Simulation summary

Q: What does r2SCAN+rVV10 give for Re_2 cluster on the clean AlN(10-10) surface (most favorable stacked or standing-up configuration)?
A: The shortest Re-Re internuclear distance in the cluster is 2.16 angstrom, the nearest-neighbor distance to a surface N atom is 2.18 angstrom, the net Bader charge of the cluster is -0.23 e, the net spin magnetization of the cluster by Hirshfeld partitioning is 2.1 μB and the adhesion energy from a single-point free-cluster reference at the supported geometry (positive if bound) is 4.50 eV.

Q: What does r2SCAN+rVV10 give for a 2-atom Re cluster on bare rutile TiO2(110) (lowest flat-lying form) (remark: depends on the slab's thickness)?
A: The shortest Re-Re internuclear distance in the cluster is 2.33 angstrom, the nearest-neighbor distance to a surface O atom is 1.95 angstrom, the net Bader charge of the cluster is 1.11 e, the net spin magnetization of the cluster by Hirshfeld partitioning is 0.0 μB and the adhesion energy from a single-point free-cluster reference at the supported geometry (positive if bound) is 6.17 eV.

Q: What does r2SCAN+rVV10 give for an adsorbed Re 2-mer on O-modified Mo(110) (2×1 adlayer, θ = 1/2, threefold-coordinated sites) (lowest-energy structure found, surface reactions included) (remark: it reacts with the surface, and a lower structure may well be missing)?
A: The shortest Re-Re internuclear distance in the cluster is 2.73 angstrom, the nearest-neighbor distance to a surface O atom is 1.79 angstrom, the net Bader charge of the cluster is 1.17 e, the net spin magnetization of the cluster by Hirshfeld partitioning is 0.0 μB and the adhesion energy from a single-point free-cluster reference at the supported geometry (positive if bound) is 10.50 eV.

Q: What does r2SCAN+rVV10 give for an adsorbed rhenium cluster of 2 atoms on single-layer MoS2 (most favorable stacked or standing-up configuration)?
A: The shortest Re-Re internuclear distance in the cluster is 2.18 angstrom, the nearest-neighbor distance to a surface S atom is 2.31 angstrom, the net Bader charge of the cluster is 0.61 e, the net spin magnetization of the cluster by Hirshfeld partitioning is 2.2 μB and the adhesion energy from a single-point free-cluster reference at the supported geometry (positive if bound) is 3.09 eV.